Computed values

| Compound | Space group | System | Method | Remark | Result |
|---|---|---|---|---|---|
| Co1 Pt3 | Pm-3m | zinc incorporated on the cobalt sublattice, 1/8 substitution | GGA-PBEsol | doubtful | substitution energy -1.09 eV |
| Br4 Na1 Tl3 | Cmmm | tellurium incorporated on the bromine sublattice (next to 2 Na and 4 Tl), 6.25% Te-doped | HSE | - | calculated maximum bandgap in the neighbourhood of the Fermi energy 2.016 eV; calculated energy gap between occupied and unoccupied states 0.000 eV |
| Nb2 Ru5 Ti3 | P-1 | hafnium incorporated on the niobium sublattice, 1/6 substitution | r2SCAN+SOC | - | D(E) averaged from about 0.4 eV below to about 0.4 eV above EF 0.610 states/eV per atom |
| C2 Cr1 N2 Ti3 | P4mm | neutral carbon vacancy (next to 1 Cr and 5 Ti), vs. pure elements, 32 atoms/cell | GGA-PBEsol | - | energy of formation 0.94 eV |
| Mo2 Nb1 W4 | Fmm2 | (100) surface plane, 7.9 Å thick film | r²SCAN | - | work function 4.11 eV |
| Bi1 In1 | Pmmn | - | GGA-PBEsol | - | a 3.290 Å; lattice constant b 5.668 Å; c 6.220 Å; calculated density 9.271 g/cm³; mean nearest-neighbor separation 3.108 Å; shortest interatomic distance 3.108 Å |
| Al2 C4 Ta1 Ti5 | P-3m1 | neutral titanium vacancy (site 3 of 3), 48-atom supercell | HSE | - | D(E) averaged from about 0.4 eV below to about 0.4 eV above EF 0.284 states/eV per atom |
| Al3 Ga3 N5 P1 | Pm | neutral nitrogen vacancy (site 5 of 5), 24-atom supercell | HSE | - | calculated energy gap between occupied and unoccupied states 0.000 eV |